Calculated properties

crystal  symmetry  system  functional  remark  result
single oxygen vacancy with 2 extra H near the amorphous SiO₂/amorphous InGaZnO₄ heterointerface (model 2)  -  z = 0.5 Å into amorphous InGaZnO₄, with z = 0 at interface 1  TASK  one site in one model; the passivant doesn't stay bonded at the defect; a nearby site is lower; a lower state of another sort isn't counted; includes a wider rearrangement of the stack; an unsure charge correction; the same calculation in HSE06 missed its lab check  E(+4/+2) − EV, with EV of amorphous InGaZnO₄ 1.00 eV
clean Ir(111)  -  reaction MoOCl4 → MoOCl3* + Cl*, slab cell with a surface area of 1.02 nm²  r2SCAN+rVV10  other bonds change too  Mo–Cl separation at the saddle point for the bond that breaks 3.23 Å; lower bound on the saddle-point imaginary frequency 77 cm^-1; zero-point energy difference between the transition state and the separated reactants 0.00 eV
monoclinic ZrO₂  P2₁/c  Cr_Zr, lowest formation energy configuration for each q  r2SCAN meta-GGA  not checked against measurements  Ω_rel for q = -1 with EF at the valence-band maximum -2.0 Å3; relaxation volume for q = -1, EF at the CBM -2.1 Å3
ZrOs  Pm3̄m  crystal structure from r2SCAN  r2SCAN + Boltzmann transport with a constant relaxation time  this method missed its lab check on Hall coefficients for a constant mean free path  ordinary RH at 295 K (low-field limit, negative if electron-like) 5.19 ×10⁻¹⁰ m³/C
bare Cu(111)  -  ordered monolayer of the phosphonic acid C4H11O3P (R-PO(OH)2 → RPO3* + H2, R = butyl), 3.64 molecules per nm², 1 per cell  optB88-vdW on rev-vdW-DF2 geometries  this kind of calculation missed its lab check; such changes were mostly too negative; noisy by about 0.05 eV  ΔWF upon coating -0.67 eV
4-layer stack of GaS in AbbA BccB AbbA BccB stacking  -  stacking sequence read from the bottom up, capital letters denote anions  HSE06-D3(BJ) on r2SCAN+rVV10 geometries  not checked against measurements  potential step (top vacuum minus bottom vacuum) -6.9 mV; out-of-plane 2D polarisation (positive upwards) -0.061 pC/m
alpha-quartz SiO₂  -  nearest-neighbor V_O–Sn_Si pair, charge -1, spin 1/2, about C1 symmetry, nucleus: O with 1 Si at 1.57 Å and 1 Sn at 2.04 Å, 2.04 Å from the atom with the most spin  DD-PBE0 on HSE06 geometries  -  isotropic ¹⁷O hyperfine constant A_iso -124 MHz; b(¹⁷O) in A∥ = a + 2b -13.9 MHz; CQ(¹⁷O) -4.18 MHz; integrated spin magnetization in the atom's Voronoi volume 0.098 electrons
4H-SiC  P63mc  Cl on C's site, on the hexagonal site of C, net spin 1 μB at charge +2 and 0 μB at charge +1  HSE06 hybrid DFT  the spin is unsure  configuration coordinate displacement ΔQ for the +2/+1 transition 0.91 amu^½ Å; maximum atomic displacement between charge states +2 and +1 0.12 Å
amorphous InGaZnO4 of low density (4.75 g/cm³)  -  O atom (of a hydroxyl; neighbours Ga at 1.96 Å (which has 4 O), In at 2.23 Å (5 O), Zn at 2.25 Å (4 O); H at 0.969 Å; 0.97 Å from the defect) at interstitial H (charge -1; as a hydroxyl; nearest metals Ga at 2.4 Å, Zn at 2.6 Å, In at 2.6 Å, Ga at 3.0 Å and Ga at 3.1 Å)  LAK on r2SCAN geometries  such values missed their lab check; a learned potential made the glass; metals trap two of the electrons, and in HSE06 such forms are almost never as stable as charge +1; includes a lasting rearrangement of the glass  C_Q(¹⁷O) -7.39 MHz; EFG asymmetry parameter η 0.53
CO₂ on (1×1)-H/Ru(0001), H at fcc sites  -  undissociated, 0.99 molecules/nm²  r2SCAN+rVV10  -  total Bader charge summed over the adsorbate atoms, net of nuclear charge -0.02 e; ΔΦ -0.04 eV
gaseous WBr3  -  name: tungsten tribromide  binary-encounter-Bethe (BEB) theory on Hartree-Fock orbitals with an ωB97M-V threshold  not checked against measurements; Hartree-Fock's electronic state may differ from DFT's  total electron-impact ionization cross section at 10 eV 0.340 Å²; total electron-impact ionization cross section at 12 eV 0.805 Å²; total electron-impact ionization cross section at 15 eV 3.25 Å²; total electron-impact ionization cross section at 20 eV 7.58 Å²; total electron-impact ionization cross section at 30 eV 12.5 Å²; total electron-impact ionization cross section at 50 eV 15.9 Å²
first transition state in the aqueous cleavage of the Ge-H bond of Ge(OH)3-H by OH⁻  -  3 further explicit waters, etchant at 1 mol/L, associative path; at this point: Ge-O forms and H transfer  ωB97M-V/SMD//B3LYP-D4  -  Ge–H(leaving group) Wiberg bond index 0.85; intrinsic atomic orbital (IAO) charge on the Ge center 1.46 e; IAO atomic charge on the departing H atom -0.15 e; Wiberg bond order of the Ge–O bond being formed 0.29
Ge(100)-(2×1):H with one H per dimer atom  -  etch step (*Ge)2(*GeH)GeH + CF2(g) → (*Ge)2GeH-CF2-*GeH (CF2 inserting into the Ge-Ge dimer bond), 1.28 nm² slab model  RPBE//r2SCAN+rVV10  r2SCAN+rVV10 missed its lab check on barriers  barrier height ΔE‡ above the adsorbed pre-reaction complex 0.71 eV; TS energy relative to isolated reactants 0.83 eV; reverse activation barrier 2.26 eV; effective barrier (largest energy rise from an earlier to a later state along the pathway) 0.83 eV
wurtzite GaN  -  stress-free  r2SCAN+rVV10  -  volumetric mass density 6.149 g/cm³; effective polar phonon frequency perpendicular to c 557 cm^-1; effective polar phonon frequency parallel to c 534 cm^-1
the gas-phase dissociative electron attachment e⁻ + SbCl3(OH2) → SbCl2(OH2) + Cl⁻  -  -  B2GP-PLYP-D3(BJ)//ωB97X-D3(BJ)  not checked against measurements  0 K thermochemical threshold energy -0.12 eV
amorphous HfO2 with 6.7 OH per nm²  -  reaction [C5H7O2]* + Ru(tmm)(CO)3 → [C5H7O2]Ru(tmm)(CO)2* + CO (Ru(tmm)(CO)3 = tricarbonyl(trimethylenemethane)ruthenium) at a full inhibitor layer of acetylacetone (enol) (bound by Hacac + OH* → C5H7O2* + H2O; 3.3 per nm²), 1.19 nm² cell  r2SCAN+rVV10  one patch of a glass that a learned potential made  Bader charge of the reacting O atom at the transition state -1.23 e; Bader charge of the reacting Ru atom at the transition state 0.88 e; Bader charge of the reacting C atom at the transition state 1.18 e
reaction Ti(CH3CH(CH3)O)4(g) + 2 SiH2I2(g) → TiSi2(s) + 4 CH3C(CH3)O(g) + 2 H2(g) + 4 HI(g)  -  -  rev-vdW-DF2  this method missed its lab check, putting depositions too far uphill  electronic energy change of the reaction, ΔE 7.82 eV; Gibbs free energy change at 200 °C for gaseous reactants and products each at 1 bar 2.13 eV; Gibbs free energy change at 300 °C for gaseous reactants and products each at 1 bar 1.13 eV; Gibbs free energy change at 400 °C for gaseous reactants and products each at 1 bar 0.13 eV
free-standing (01-11) film of 6 cation layers cut from hexagonal (P-3m1) La2O3  -  hkl for a 3.9 × 3.9 × 6.1 Å cell, adsorbate-free, in-plane cell optimized, areas quoted as cleaved  r2SCAN+rVV10  not checked against measurements  lower principal in-plane strain from the bulk's lattice (positive if tensile) -1.89 %; higher principal in-plane strain from the bulk's lattice (positive if tensile) -0.87 %; energy gained by relaxing the in-plane lattice 7.2 meV per cation
β-phase Si₃N₄(0001) with 6.0 OH and 6.0 NH per square nanometre and XeF₂ adsorbed on it  -  coverage 0.67 per nm², reacted: split into Xe (unbound), F (on Si) and F (unbound), 2 Xe-F bonds opened  r2SCAN+rVV10  not checked against measurements; the surface is metastable, as it has a lower form; other products may be lower  reactive adsorption energy from the gas (negative if exothermic) -1.37 eV
Ni at the Σ7 (321)[-111] symmetric tilt grain boundary in bcc W  -  one solute atom per 0.94 nm²  r2SCAN meta-GGA  not checked against measurements  ΔE_seg,FS from substitutional bulk W, minimum-energy site on either fracture surface, negative if bound -1.65 eV
bixbyite In₂O₃  Ia3̄  B_In, substitutional on Wyckoff letter d (multiplicity 24), surrounded by 6 oxygen atoms averaging 2.19 Å away  r2SCAN meta-GGA  -  shortest B–O separation, defect charge +1 1.41 Å; B dopant offset from the lattice site at q = +1 1.00 Å; shortest B–O separation, defect charge 0 1.41 Å; B dopant offset from the lattice site at q = 0 1.04 Å
amorphous WO₃ with 4.1 OH/nm² (model of the native oxide on W)  -  reaction [C2H3O2]* + Ru(EtCp)2 → EtCp* + [C2H3O2]Ru(EtCp) (Ru(EtCp)2 = bis(ethylcyclopentadienyl)ruthenium) at a full inhibitor layer of acetic acid (bound by AcOH + OH* → C2H3O2* + H2O; 3.4 per nm²), less one molecule per cell,, cell footprint 1.46 nm², gas pressure set to 10 Pa  transition-state theory on HSE06-D3(BJ)//r2SCAN+rVV10  not checked against measurements; a higher saddle may lie on the way; an inhibitor lifts off the surface, over an unknown barrier; from a constrained structure, not a true saddle; its electronic state is in doubt; may be too low, as electrons probably enter the slab's coarsely sampled conduction band; one patch of a glass that a learned potential made; with estimated vibrations  log10 of the surface reaction rate constant relative to the adsorbed state, k in s⁻¹, T = 250 °C -13.8
HfSiO₄ glass  -  one N2 molecule, closest guest–host pair N···O at 2.42 Å, in one cell's bottleneck, bounded by a ring of 1 Hf, 5 Si and 6 O and centred 1.87 Å from the nearest atom of the glass without the guest  r2SCAN+rVV10  not checked against measurements; a learned potential made the glass  overall permeation barrier along the optimal minimum-energy path (MEP) through the glass, referenced to the isolated gas species 1.76 eV; overall diffusion barrier along the optimal minimum-energy path (MEP) through the glass, referenced to the lowest-energy site 1.80 eV; ZPE correction to the permeation barrier 0.06 eV
CHCO* → CHC* + O* on Rh(211)  -  -  r2SCAN+rVV10//rev-vdW-DF2  the same calculation in rev-vdW-DF2 missed its lab check; the slab's lower magnetic state isn't used  energy barrier for the surface reaction from the adsorbed initial state 1.48 eV
La in place of Zr at the 180° domain wall on (010) in polar orthorhombic (Pca21) ZrO2  -  with the tetragonal pattern kept and the polar layers in register, charge -1, defect at (0, 0, 0) of the non-polar parent's cell, one defect per 54 Å² of wall  LDA on r2SCAN+rVV10 geometries  not checked against measurements; uncorrected for its images' field, which can attract the wall  absolute domain-to-domain energy difference of the defect 0.001 eV
cerium-doped ZrO₂ in the polar Pca2_1 phase, Ce on 12.5% of cation sites  -  (111) layer biaxially strained by 0%, one Zr₂₈Ce₄O₆₄ quasirandom cell, no configurational averaging  r2SCAN+rVV10  not checked against measurements  a lattice parameter 5.302 Å; cell parameter b 5.117 Å; lattice parameter c 5.146 Å
solid Nb(C5H4tBu)2Cl2  -  P212121 molecular crystal, primitive cell of 4 formula units  r2SCAN-D4//rev-vdW-DF2  the same calculation in rev-vdW-DF2 missed its lab check on differences between like compounds  static sublimation energy without vibrational contributions 138.9 kJ mol⁻¹; enthalpy of sublimation at 298 K, estimated as the static sublimation energy minus 2RT 133.9 kJ mol⁻¹; D4 contribution to ΔE_sub (static) 74.8 kJ mol⁻¹
Si(100)-(2×1):Cl with Cl–Si–Si–Cl dimers  -  surface Si atom (bonded to 3 Si, and to N of the adsorbate; 2.0 Å below the adsorbate-free surface's top heavy atom) beside intact adsorbed imidazole, coverage 0.85 × 10¹⁴ cm⁻²  r2SCAN+rVV10  a bond of the surface opens  shortest Si–Si bond length 2.35 Å; largest bonded Si–Si distance 2.40 Å; Si–N bond length to the adsorbate 1.83 Å
AlMe2Cl adsorbed on bare TiN(111), ending in Ti  -  undissociated, 1.08 molecules/nm²  r2SCAN+rVV10  this method missed its lab check; the slab's magnetism is unchecked; the slab's magnetism is probably much exaggerated; counts from the monomer, though the vapour can be largely dimers; at best metastable, as a reacted form is lower in r2SCAN+rVV10  energy of adsorption, negative when adsorption is favorable -2.89 eV
gaseous AlH(vinyl)  -  name: hydrido(vinyl)aluminium  ωB97M-V//ωB97X-D3(BJ)  -  Al 3p contribution to the orbital occupied by the extra electron at the optimized anion geometry 48 %; Al 3s contribution to the orbital occupied by the extra electron at the optimized anion geometry 32 %; H 1s contribution to the orbital occupied by the extra electron at the optimized anion geometry 9 %; C 2p contribution to the orbital occupied by the extra electron at the optimized anion geometry 5 %; residual weight of the relaxed anion's extra-electron orbital after projecting out the occupied free-atom shells 4 %; rms radius of the anion orbital holding the extra electron after geometry relaxation 2.1 Å
cerium-doped HfO₂ in the polar Pca2_1 phase, Ce on 9.38% of cation sites  -  no applied stress, one quasirandom Hf₂₉Ce₃O₆₄ supercell, single-domain homogeneous reversal, Pbcm-mediated, O crossing from one side of the cation planes to the other  DFT-LDA  not checked against measurements  ferroelectric switching barrier 160.5 meV per formula unit; energy of the switched state relative to the initial state, with the dopant sites unchanged -0.3 meV per formula unit; switched charge density along c divided by two (Ps) 70.5 μC/cm2
hydrolysis of the Si–N bond in the silicon nitride cluster model Si(NH₂)₂F-NHSiH₃ by water in aqueous solution  -  associative reaction in pure water with 6 more waters included explicitly  PBE0-D3(BJ)/SMD//B3LYP-D4  this method missed its lab check; ωB97M-V's Si-N barriers are far below those from measured etch rates  effective activation Gibbs energy at 25 °C (maximum rise above the lowest preceding minimum, reactants included) 49.7 kJ mol⁻¹; log10 of the pseudo-first-order Eyring rate constant per bond in s⁻¹ at 25 °C in pure water 4.1